We ran optPBE-vdW on V2ReCuAs2 [Imma] (remark: doubtful: the cell and its end members may not have kept one structure) and found that its mixing energy relative to VCuAs and VReAs in the P4/nmm structure is -29.15 meV atom⁻¹.